Compound; Symmetry; Case; Method; Remark; Result
Ti8CN7; No. 65; ε_biax = +3% in the (001) plane; PW91; -; density of electronic states g(E) within roughly 0.4 eV on either side of the Fermi level 0.429 states/eV per atom
ordered FeGe0.25Si0.75; No. 146; ε_biax = +1% in the (0001) plane; DFT-PBE; -; "cell length a 6.431 angstrom; lattice parameter c 7.822 angstrom; mass density 6.761 g/cm3; mean distance to the closest neighbouring atom 2.310 angstrom; min. Si–1NN distance 2.303 angstrom; longest center-to-vertex distance in the Si coordination polyhedron 2.827 angstrom"
ordered Sr0.5Ba0.5ZrO3; No. 123; -; DFT-PBEsol; -; conduction-band effective mass 0.49 m₀
ErRe2Fe10; Immm; -; DFT-PBE; -; "cell length a 4.686 angstrom; lattice parameter b 8.424 angstrom; lattice parameter c 8.582 angstrom"
BAlNP; No. 160; -; PET-OMAD-S (machine-learned potential); -; cell volume per atom 11 Å³/atom
ZnOsAs2; R3m; -; DFT-PBEsol; -; E_f 0.4 eV atom⁻¹
Ag2Li2Ta3NbO12; R3; -0.8% biaxial strain in the (0001) plane; DFT-PBEsol; -; "cell length a 5.297 angstrom; lattice parameter c 27.91 angstrom; mass density 7.768 g/cm3; mean distance to the closest neighbouring atom 1.982 angstrom; min. Li–1NN distance 2.132 angstrom; longest center-to-vertex distance in the Li coordination polyhedron 2.260 angstrom"
CdZn3O4; Amm2; +1.5% biaxial strain in the (001) plane; SevenNet-l3i5+D3(BJ) (machine-learned potential); without LO-TO splitting; highest phonon wavenumber at q = 0 (without LO–TO splitting) 530 cm-1